DFT results

With r2SCAN, we obtain for Zr5Si2Sb (I4/mcm) an ε_1 at 633 nm of 5.1 and an imaginary part of the dielectric function at 633 nm of 15.
Calculations on Ca2Pd4AuSb3 (P-4m2) with r2SCAN yield an ε_1 at 633 nm of -6.4 and an imaginary part of the dielectric function at 633 nm of 10.
Calculations on TiTaSe (P4/nmm) with r2SCAN+rVV10 yield an ε_1 at 633 nm of 6.8 and an imaginary part of the dielectric function at 633 nm of 13.
With r2SCAN, we obtain for Sr5LaZn6 (Cmmm) an ε_1 at 633 nm of -7.5 and an imaginary part of the dielectric function at 633 nm of 14.
With r2SCAN, we obtain for Ba2Pt4InGa3 (P-4m2) an ε_1 at 633 nm of -10 and an imaginary part of the dielectric function at 633 nm of 15.
Calculations on Y2CuGe3 (Fmmm) with r2SCAN yield an ε_1 at 633 nm of 4.5 and an imaginary part of the dielectric function at 633 nm of 28.
Calculations on Sc2CoInC (P4/mmm) with r2SCAN yield an ε_1 at 633 nm of 3.3 and an imaginary part of the dielectric function at 633 nm of 17.
With r2SCAN, we obtain for CaCu2Ge2 (P4/nmm) an ε_1 at 633 nm of -10 and an imaginary part of the dielectric function at 633 nm of 7.9.